{"compound": "hydroxyl-terminated α-Al2O3(0001) at a bridging OH coverage of 15.3 nm⁻²", "system": "Al atom (bonded to 3 Cl, and to 3 O of the surface) of intact adsorbed Al2Cl6, coverage 0.73 per nm²", "method": "r2SCAN+rVV10", "remark": "partly dissociated, with a bond stretched by over 18%", "d_min(Al–Cl) [angstrom]": 2.19, "distance from Al to its farthest bonded Cl neighbor [angstrom]": 2.55, "shortest adsorbate–surface Al–O distance [angstrom]": 1.91, "d_max(Al–O_surf) [angstrom]": 2.01, "vertical position with respect to the top non-H surface atom prior to adsorption [angstrom]": 1.4}